Simulation summary

[r2SCAN+U] Ni₂O(SeO₄) in I4₁/amd, tetragonal: largest site-resolved magnetic moment = 1.69 Bohr magnetons, magnetic polarization J = 0.00 T, FM stabilisation energy against the most favourable competing order = -8.9 meV per magnetic atom
[DD-r2SCANH with spin-orbit coupling] TeO3 in Fddd: Eg^dir − Eg (DD-r2SCANH) = 0.03 eV